Computed values

| Compound | Space group | System | Method | Calculated band gap [eV] | expt. |
|---|---|---|---|---|---|
| ordered Cd0.75Hg0.25Te | P-43m | at 8 GPa | DFT (LDA) | 0.59 | Cd0.75Hg0.25Te (alloy, F-43m): optical gap = 1.03 eV (film, electrodeposited, annealed at 300 C, optical absorption) |
| spinel Co2SiO4 | - | - | DFT-PBEsol | 0.00 | - |
| InBiSeTe2 | - | sheet | DFT-HSE06 | 1.21 | - |
| ordered ZnSe0.5Te0.5 | P-4m2 | - | DFT-PBEsol | 0.91 | ZnSe0.5Te0.5 (alloy, F-43m): band gap = 2.3 eV |
| ordered BaS0.5Te0.5 | R-3m | +1.5% biaxial strain in the (0001) plane | HSE06@PBE | 2.40 | - |
| hexagonal MnNiGe | P63/mmc | - | DFT-r2SCAN | 0.00 | - |
| T1-phase NbNaO3 | - | - | DFT (LDA) | 1.76 | NbNaO3 (Pbcm): band gap = 3.4 eV (approximate typical value) |
| cubic TaNaO3 | - | at 8 GPa | HSE06@PBE | 4.22 | TaNaO3 (perovskite) at ambient pressure: band gap = 4.0 eV (approximate value) |
| InAl2AsP2 | Cm | - | DFT-PBE | 1.59 | - |
| YHF | F-43m | at 4 GPa | DFT-PBE | 0.00 | - |
| ordered Ta0.5Nb0.5N | Amm2 | Amm2 order with 42% unlike pairs | DFT-PBEsol | 0.00 | - |
| Mg3Cd2O5 | Immm | - | DFT (LDA) | 1.30 | - |